Calculated properties

Q: What does CCSD(T)//PBE0-D3(BJ) give for the gas-phase reaction SiI3OC(CH3)(CHC(CH3)(O)) → SiI2OC(CH3)(CHC(CH3)(O)) + I?
A: The reaction enthalpy at 298 K is 128.6 kJ/mol.

Task: estimate the r2SCAN-D4//ωB97X-D3(BJ) result for the gas-phase silylation Sc(MeCp)3 + SiH4 → Sc(MeCp)2(SiH3) + MeCpH (MeCpH: 1-methylcyclopentadiene) (remark: not checked against measurements).
Answer: reaction enthalpy at 298 K 95.0 kJ/mol

Task: estimate the CCSD(T)//ωB97X-D3(BJ) result for the ligand redistribution TaCl5(g) + Al(CH3)3(g) → Ta(CH3)Cl4(g) + Al(CH3)2Cl(g) (remark: not checked against measurements).
Answer: reaction enthalpy at 298 K -46.2 kJ/mol

Q: What does rev-vdW-DF2//PBE0-D3(BJ) give for the gas-phase reaction cyclo[C(CH2CH3)(SiCl3)CHCHCHCH] → cyclo[C(SiCl3)CHCHCHCH] + C2H5?
A: The reaction enthalpy at 298 K is 285.0 kJ/mol.

Q: What does r2SCAN-D4//PBE0-D3(BJ) give for the gas-phase reaction S(OMe)2 → SH(OMe) + HCHO (remark: not checked against measurements)?
A: The reaction enthalpy at 298 K is 49.1 kJ/mol.

Task: estimate the CCSD(T)//PBE0-D3(BJ) result for the gas-phase reaction CH3N(CH3)CH2C(CH3)O → CH3C(CH2)O + N(CH3)2 (remark: not checked against measurements).
Answer: reaction enthalpy at 298 K 304.2 kJ/mol

Task: estimate the PBE0-D3(BJ) result for the gas-phase reaction BiH2Et → BiH3 + C2H4 (remark: not checked against measurements).
Answer: reaction enthalpy at 298 K 112.7 kJ/mol and reaction entropy at 298 K and 1 bar 136 J/(mol K)

Task: estimate the PBE0-D3(BJ) result for the gas-phase reaction SiCl3CH2CHCH2 → CH2CHCH2 + SiCl3 (remark: not checked against measurements).
Answer: reaction enthalpy at 298 K 304.0 kJ/mol and reaction entropy at 298 K and 1 bar 169 J/(mol K)

Q: What does PBE0-D3(BJ) give for the gas-phase reaction Ti(N(CH3)2)2Cl2 → TiH(N(CH3)2)Cl2 + CH3NCH2 (remark: not checked against measurements)?
A: The reaction enthalpy at 298 K is 232.6 kJ/mol and the reaction entropy at 298 K and 1 bar is 171 J/(mol K).

Q: What does ωB97M-V//ωB97X-D3(BJ) give for the gas-phase ligand exchange Al(N(CH3)2)3 + Al(CH3)3 → Al(N(CH3)2)2(CH3) + Al(N(CH3)2)(CH3)2 (remark: not checked against measurements)?
A: The reaction enthalpy at 298 K is -18.4 kJ/mol, the Gibbs energy of reaction at 100 °C and 1 bar is -25.3 kJ/mol, the Gibbs energy of reaction at 200 °C and 1 bar is -27.4 kJ/mol, the Gibbs energy of reaction at 300 °C and 1 bar is -29.6 kJ/mol and the Gibbs energy of reaction at 400 °C and 1 bar is -31.8 kJ/mol.

Q: What does PBE0-D3(BJ)//ωB97X-D3(BJ) give for the formation of Ti(SiBrF2)Br3 from TiBr4 and SiF2 via gas-phase insertion (remark: the same calculation in ωB97M-V missed its lab check on transition metals' reaction enthalpies)?
A: The reaction enthalpy at 298 K is -73.9 kJ/mol.

Q: What does ωB97M-V//PBE0-D3(BJ) give for the gas-phase reaction SiH3N(CH3)2 → SiHN(CH3)2 + H2 (remark: not checked against measurements)?
A: The reaction enthalpy at 298 K is 145.5 kJ/mol.

Q: What does PBE0-D3(BJ) give for the gas-phase reaction Ti(C5Me5)(OtBu)3 → Ti(C5Me5)(OH)(OtBu)2 + Me2C=CH2 (remark: not checked against measurements)?
A: The reaction enthalpy at 298 K is 73.0 kJ/mol and the reaction entropy at 298 K and 1 bar is 198 J/(mol K).

Q: What does PBE0-D3(BJ) give for the gas-phase reaction Ge(OMe)4 → GeH(OMe)3 + HCHO (remark: not checked against measurements)?
A: The reaction enthalpy at 298 K is 133.5 kJ/mol and the reaction entropy at 298 K and 1 bar is 167 J/(mol K).

Task: estimate the r2SCAN-D4//PBE0-D3(BJ) result for the gas-phase reaction SiMe3(NEt2) → SiHMe3 + EtN=CHMe (remark: not checked against measurements).
Answer: reaction enthalpy at 298 K 124.1 kJ/mol

Q: What does r2SCAN-D4//PBE0-D3(BJ) give for the gas-phase reaction MoO2F2 → MoOF2 + O (remark: not checked against measurements)?
A: The reaction enthalpy at 298 K is 652.1 kJ/mol.